DFT results

LaClBrI [R3m] / DFT (LDA) / hole conductivity effective mass (directional harmonic mean): 0.645 m_0